1. gas-phase dissociation GeHMe → GeMe + H: r2SCAN-D4//ωB97X-D3(BJ) (remark: not checked against measurements) bond strength (BDE, 0 K) 2.82 eV
2. a-SiO2 functionalized with OH at 4.1 groups/nm², C atom (in C8H18MoN2; bonded to N and 3 C; C-N 1.45 Å, C-C 1.53 Å) of the adsorbed product of the step O-H* + O-Mo(NtBu)2(NMe2)* → (O)2Mo(NtBu)2* + HNMe2 (earlier: Mo(NtBu)2(NMe2)2 binds at O-H and loses NMe2 as HNMe2), areal coverage of 0.69 per square nanometer: PBEsol ΔSCF on r2SCAN+rVV10 geometries (remark: not checked against measurements; one small patch, and a learned potential made the glass; the surface is metastable, as it has a lower form; the product may have lower forms) core-level C 1s binding-energy shift (relative to C bonded to N and 3 C in gaseous Mo(NtBu)2(NMe2)2) 0.15 eV
3. gas-phase dissociative ionization e⁻ + MoCl5(NHtBu) → MoCl5 + NHtBu⁺ (rearranged) + 2 e⁻: B2GP-PLYP-D3(BJ)//ωB97X-D3(BJ) (remark: not checked against measurements; the neutral has a lower form) thermodynamic threshold (T = 0 K) 6.84 eV
4. gaseous B(OMe)3, name: trimethoxyborane: ωB97M-V//ωB97X-D3(BJ) proportion of O 2p character in the vertically ionised molecular orbital 77 %, proportion of H 1s character in the vertically ionised molecular orbital 15 %, proportion of C 2p character in the vertically ionised molecular orbital 7 %, r_rms (ionized orbital, vertical ionization) 1.8 angstrom
5. indium gallium zinc oxide (InGaZnO4) [No. 10], Al–Li defect pair (Al_Zn–Li_Zn), Ga and Zn ordered in rows, charge 0, atom: Li with 5 O at 1.94 to 2.47 Å, part of the defect: HSE06 ΔSCF on r2SCAN geometries (remark: such values missed their lab check, which had only other elements) ΔEB(Li 1s) relative to Li_Zn (q = -1) 0.42 eV
6. amorphous In-Ga-Zn oxide (In:Ga:Zn = 2:1:3), O atom (bonded to 1 Ga and 3 Zn; to 2 Ga and 2 Zn without the defect; 2.61 Å from the defect) at an O vacancy (charge 0; the missing O was bonded to 1 In, 1 Ga and 2 Zn; nearest metals Ga at 1.7 Å, In at 1.9 Å, Zn at 2.0 Å, Zn at 2.6 Å and Ga at 2.8 Å): LAK on r2SCAN geometries (remark: such values missed their lab check; a learned potential made the glass; it may ionize in a larger cell) NQCC C_Q for ¹⁷O -1.63 MHz
7. uncovered (110) face of molybdenum, W atom (in F3W; bonded to 3 F, and to 2 Mo of the surface) of the adsorbed product of the step WF4* → WF3* + F* (earlier: WF6 dissociates at its bond to F, then the fragment gives F to the face), areal coverage of 0.89 per square nanometer: PBEsol ΔSCF on r2SCAN+rVV10 geometries (remark: its lab check passed, but had no case like this; its calibration, in a metal, may not carry over; the product may have lower forms; less sure for a transition metal in a compound) binding energy Eb of the tungsten 4f7/2 level with respect to the Fermi energy after calibration to one experimental line 31.93 eV
8. polar orthorhombic (Pca21) Hf0.5Zr0.5O2 with Y on 12.5% of the cation sites and W on 6.25% of the cation sites, stress-free, one quasi-random Hf13Zr13Y4W2O64 cell: r2SCAN mean static dielectric constant at fixed strain 25.4, εa at fixed strain (static, long axis) 20.8, static relative permittivity εr along the b axis at constant strain 28.6, κ along the polar axis c (static, fixed strain) 26.9
9. the gas-phase abstraction Cu(dmap)2 + H → Cu(CH3N(CH3)CHCH(CH3)O)(dmap) + H2, dmap: 1-dimethylamino-2-propoxide: r2SCAN-D4//ωB97X-D3(BJ) (remark: the same calculation in ωB97M-V missed its lab check on transition metals' reaction enthalpies) enthalpy of reaction at 298 K -121.0 kJ mol⁻¹
10. gaseous OsBr3, name: osmium tribromide: ωB97X-D3(BJ) zero-point energy correction 0.064 eV
11. surface decomposition of CH3* to CH2* + H* on the Al termination of Al3Ti(110): optB88-vdW//rev-vdW-DF2 (remark: not checked against measurements) energy of reaction with all species adsorbed separately 0.17 eV
12. anatase TiO2, Cu on the Ti site (Cu_Ti), q = 0, S = 3/2, approximately C_2v symmetry: HSE06 (remark: a lower, rearranged state exists) integrated spin density summed over all Cu sites 1.09 electrons, integrated spin density summed over all O sites 1.92 electrons, integrated spin density summed over all Ti sites -0.02 electrons
13. amorphous InZnO_x (In/Zn = 1/1), Zn atom (bonded to 5 O at 1.93 to 2.13 Å), pristine structure from quench run 3: r2SCAN (remark: such values missed their lab check; a learned potential made the glass) ⁶⁷Zn NMR quadrupolar coupling parameter C_Q 9.1 MHz, ηQ 0.87
14. clean (111) facet of Cu, inhibitor layer of benzaldehyde (bound by benzaldehyde → C7H5O* + ½ H2), simulation cell cross-section 1.48 nm²: optB88-vdW//r2SCAN+rVV10 (remark: r2SCAN+rVV10 missed its lab check on layers' densities and losses; the full layer is unfavourable at 200 °C and 100 Pa; this layer may not form) differential reaction energy per molecule between coverages of 4 and 4.7 nm⁻² 0.10 eV, differential reaction energy per molecule between coverages of 4.7 and 5.4 nm⁻² 1.88 eV
15. gaseous YH, name: yttrium monohydride: ωB97X-D3(BJ) Y Hirshfeld charge 0.26 e, H Hirshfeld charge -0.26 e
16. reaction Te(SiH3)Cl(g) + e⁻ → TeCl⁺(g) + SiH3(g) + 2e⁻: ωB97M-V//ωB97X-D3(BJ) (remark: not checked against measurements) thermodynamic threshold (T = 0 K) 11.41 eV
17. Ti in place of one W atom 1.5 Å below the W(100) surface: RPBE on rescaled rev-vdW-DF2 geometries (remark: the same calculation in rev-vdW-DF2 missed its lab check on pure metals) formation energy of substitutional Ti on the W site (referenced to the elemental solids) -0.41 eV, seg. energy (ref. like site at depth 4.6 Å, negative favors this site) 0.00 eV
18. amorphous InGaO_x (In/Ga = 1/2), In atom (neighbours O at 2.06, 2.10, 2.31 and 2.32 Å; nearest metal Ga at 3.06 Å; 2.08 Å from the defect) at an O vacancy (charge +1; the missing O was bonded to 2 In and 1 Ga; nearest metals Ga at 1.9 Å, In at 2.1 Å, In at 2.4 Å, Ga at 3.0 Å and Ga at 3.4 Å): HSE06 on r2SCAN geometries (remark: not checked against measurements; a learned potential made the glass; this method's Ga and In couplings were 30 to 70% too small in two measured radicals; the isotropic part lacks core polarization; this form is never the stable one in HSE06) A_iso(¹¹⁵In) 2045 MHz, principal value of A(¹¹⁵In) with the smallest magnitude 1991 MHz, ¹¹⁵In hyperfine coupling tensor principal component (intermediate in magnitude) 1995 MHz, principal hyperfine parameter Aii of ¹¹⁵In (largest in magnitude) 2150 MHz
19. gaseous F2, 10 Pa in a N2 background of 100 Pa: unimolecular rate theory on CCSD(T)//PBE0-D3(BJ) (remark: the same calculation in ωB97M-V missed its lab check on main-group rates) log10 of an upper bound on the summed rates of all one-step unimolecular decomposition channels in s⁻¹ at 100 °C -12.9, log10 of an upper bound on the summed rates of all one-step unimolecular decomposition channels in s⁻¹ at 200 °C -8.7, log10 of an upper bound on the summed rates of all one-step unimolecular decomposition channels in s⁻¹ at 300 °C -6.0, log10 of an upper bound on the summed rates of all one-step unimolecular decomposition channels in s⁻¹ at 400 °C -4.2, temperature at which the upper bound on the total single-step unimolecular decomposition rate constant reaches 0.01 s⁻¹ 565 °C
20. layered hexagonal (held flat) Al0.83Sc0.17N with O on 12.5% of anion sites and compensating vacancies on 4.17% of cation sites, cell and ions relaxed to zero stress, single Al38Sc8N42O6 SQS cell: r2SCAN+rVV10 (remark: not checked against measurements) relative energy with respect to the wurtzite phase 125.3 meV per formula unit
21. B adsorbed on Ta(110), 1.6 B/nm², most stable site: rev-vdW-DF2 vibrational wavenumber of B in the frozen host (lowest of its three modes) 350 1/cm, second lowest of the three B normal-mode frequencies in a rigid host 400 1/cm, highest of the three B normal-mode frequencies in a rigid host 717 1/cm
22. AuCu3-type YIn3: HSE06 (remark: not checked against measurements) G/A (ballistic) across (001) 0.667 ×10¹⁵ S/m², G/A (ballistic) across (110) 0.666 ×10¹⁵ S/m², G/A (ballistic) across (111) 0.655 ×10¹⁵ S/m², orientation-averaged ballistic conductance per unit area 0.667 ×10¹⁵ S/m²
23. W native oxide, modeled as a-WO3 with 4.1 OH/nm², reaction O-H* + MoOCl4 → O-MoOCl3* + HCl, supercell area 1.46 nm², p_gas = 10 Pa: transition-state theory on HSE06-D3(BJ)//r2SCAN+rVV10 (remark: r2SCAN+rVV10 missed its lab check on sticking probabilities; a lower path may exist; one patch of a glass that a learned potential made; the saddle may be that of another motion) log10 of the net rate per site in s⁻¹ at 150 °C, ignoring competing reactions 3.6, log10 of the net rate per site in s⁻¹ at 250 °C, ignoring competing reactions 3.0, log10 of the net rate per site in s⁻¹ at 350 °C, ignoring competing reactions 2.5, log10 of the net rate per site in s⁻¹ at 450 °C, ignoring competing reactions 2.2
24. reaction Cu(hfac)(vtms)* → Cu(vtms)* + hfac* on Al-terminated θ-CuAl2(001), hfac: hexafluoroacetylacetonate, vtms: vinyltrimethylsilane, SiC5H12: RPBE//rev-vdW-DF2 (remark: the barrier may be too low, as DFT didn't follow the whole path; it probably has a faster way to split) activation energy (Ea) relative to the adsorbed reactant state 0.09 eV, apparent activation energy relative to the gas-phase reactant -1.15 eV